DFT results

r²SCAN+rVV10 predicts that the band of the bend of OH bonded to Si (mixed with the motion of the slab's own bonds; Si-O stretch of OH bonded to Si; the 2nd highest in wavenumber of 3 such; one mode per cell) at the reacting site before the step O-H* + SiMe2(NMe2)2 → O-SiMe(NMe2)2* + CH4 on amorphous SiO2 with 4.1 OH per nm² (1.5 nm² cell) (remark: one small patch, and a learned potential made the glass; less sure, as it couples to atoms that were held) has a share of the assigned vibration in the band of 59 %.